Simulation summary

H-terminated Si(100)-(2×1) (one H per dimer atom), etch step (*Si)2(*SiH)Si• + CF4(g) → (*Si)2(*SiH)SiF + CF3(g) (the dangling bond taking F from CF4), 1.18 nm² cell
functional: HSE06-D3(BJ)//r2SCAN+rVV10
remark: not checked against measurements
pre-reaction adsorption energy (negative = favorable): -0.15 eV
overall reaction energy (isolated reactants to isolated products): -0.15 eV
energy of reaction from infinitely separated reactants to surface-bound products prior to desorption: -0.28 eV
desorption energy E_des of the volatile product: 0.13 eV